{"compound": "trigonal YCa2S3", "space_group": "P-3m1", "method": "r²SCAN+rVV10", "smallest eigenvalue of the plasma frequency tensor [eV]": 1.63, "middle principal plasma frequency normalised by the highest": 1, "solar absorptance of a flat surface [%]": 58, "light transmittance τv of a layer of thickness 10 nm under daylight illumination [%]": 93, "−Re(ε)/Im(ε) at a wavelength of 1550 nm": 2.86, "reflectance R at λ = 1550 nm [%]": 74}
{"compound": "trigonal ZrLiSe2", "space_group": "P-3m1", "method": "DFT-r2SCAN", "smallest eigenvalue of the plasma frequency tensor [eV]": 1.69, "middle principal plasma frequency normalised by the highest": 1, "solar absorptance of a flat surface [%]": 62, "light transmittance τv of a layer of thickness 200 nm under daylight illumination [%]": 2, "−Re(ε)/Im(ε) at a wavelength of 555 nm": 0.00, "reflectance R at λ = 555 nm [%]": 32}
{"compound": "rhombohedral ZrSc2NaO2N2", "space_group": "R-3m", "method": "r²SCAN+rVV10", "smallest eigenvalue of the plasma frequency tensor [eV]": 0.31, "middle principal plasma frequency normalised by the highest": 1, "solar absorptance of a flat surface [%]": 55, "light transmittance τv of a layer of thickness 10 nm under daylight illumination [%]": 53, "−Re(ε)/Im(ε) at a wavelength of 633 nm": 0.00, "reflectance R at λ = 633 nm [%]": 31}
{"compound": "tetragonal Al28Si6P21", "space_group": "P-4m2", "system": "wavelength: 555, thickness: 200", "method": "DFT-r2SCAN", "smallest eigenvalue of the plasma frequency tensor [eV]": 0.00, "middle principal plasma frequency normalised by the highest": 1, "reflectance R at λ = 555 nm [%]": 32, "−Re(ε)/Im(ε) at a wavelength of 555 nm": 0.00, "L* value": 63, "color coordinate a*": -3}